Calculated properties

Fe1 Ni1 O5 P1 (Pnma, no. 62) (absolute temperature 300 K) was studied in r2SCAN+U, where its phonon frequency below which 50% of the heat is carried for a grain size of 100 nm equals 84 cm^-1 and its phonon frequency below which 90% of the heat is carried for a grain size of 100 nm equals 233 cm^-1.